Simulation summary

- Mg2SiO4 [P-3m1]: r²SCAN low-frequency dielectric constant 8; vs measured: Mg2SiO4 (forsterite, orthorhombic, Pnma): static permittivity 6.2
- Y3CuSiS7 [P63, No. 173]: r²SCAN low-frequency dielectric constant 15
- Y2HfS5 [Pnma, No. 62]: r²SCAN low-frequency dielectric constant 18
- Y2Cu2O5 [Pna21]: r2SCAN and HSE06 low-frequency dielectric constant 12
- La11Y5O24 [C2]: r²SCAN low-frequency dielectric constant 16
- Rb4PbO4 [P-1]: r²SCAN low-frequency dielectric constant 8
- Sr2Zn2O2TeSe [P3m1, No. 156]: r²SCAN low-frequency dielectric constant 11
- Sr2SiSe2S2 [P21/m, No. 11]: r2SCAN and r2SCAN+rVV10 low-frequency dielectric constant 16
- Gd(SO4)Cl [P21/c, No. 14]: r2SCAN and HSE06 low-frequency dielectric constant 12
- SrRuTaO6 [P312, No. 149]: r2SCAN and HSE06 low-frequency dielectric constant 19
- strontium peroxide (SrO2) [Pnma, No. 62]: r²SCAN low-frequency dielectric constant 9
- Ba2SiSe4 [P21/m]: r2SCAN and r2SCAN+rVV10 low-frequency dielectric constant 13